Simulation summary

crystal  symmetry  case  theory  result
triclinic AgBrCl3Ga  P1  -  PBEsol  V/N 29 Å³/atom
monoclinic Cd2Hg4SeTe5  Cm  -  WC  computed electronic band gap 0.0 eV
orthorhombic AsP3Pd2Sr  Imm2  (010) biaxial strain, ε = -1.6%  HSE06  E_strained − E_unstrained 6.958 meV/atom; average in-plane stress (tensile positive) -3.566 GPa
tetragonal GaGePt6  I-42m  (001) biaxial strain, ε = +0.8%  HSE06  mean density of states in a window of roughly ±0.2 eV centred on E_F 0.401 states/eV per atom; E_strained − E_unstrained 1.208 meV/atom; average in-plane stress (tensile positive) 1.713 GPa